First-principles data

Within HSE06 on r²SCAN geometries, a Ga atom (bonded to 4 O; 3.60 Å from the defect) at interstitial H (charge -1; as H on metal; nearest metals Zn at 1.6 Å, In at 2.2 Å, Ga at 2.2 Å, Ga at 3.3 Å and Zn at 3.6 Å) in amorphous oxide with a metal composition of In:Ga:Zn = 1:2:1 (remark: such values missed their lab check; a learned potential made the glass; usually not the lowest form at this charge; includes a lasting rearrangement of the glass) is found to have a ⁷¹Ga QCC (C_Q) of -18.6 MHz.
Within r²SCAN+rVV10, the reaction GeH3CH3(g) → GeH2CH3* + H* (dissociative adsorption) at neighbouring atoms of two dimers in one row (bare Si and bare Si) on unpassivated, adsorbate-free Si(001) surface, 2×1 (2.36 nm² surface cell) is found to have a d(Ge–Si) at the TS (bond formed) of 2.59 angstrom, a d(H–Si) at the TS (bond formed) of 1.76 angstrom, a R(Ge-H) in the transition-state geometry, bond broken of 1.80 angstrom and a lower bound on the TS imaginary frequency of 459 cm-1.
Within B3LYP-D4/C-PCM, INT2 for aqueous NH₃-assisted Si–N hydrolysis of the Si3N4 model cluster Si(NH₂)₂(OH)-NHSiH₃ (3 further explicit waters, etchant at 1 mol/L, associative path; at this point: adduct) is found to have an internuclear distance of the scissile Si–N bond to the leaving group of 1.743 angstrom.
Within HSE06 on r²SCAN geometries, a single N vacancy at the (11-20) PSF in AlN (P6₃mc, no. 186) (1/2[1-101] translation, in the +1 charge state) (remark: not checked against measurements) is found to have a segregation energy at the site closest to the fault plane (negative = bound) of -0.464 eV.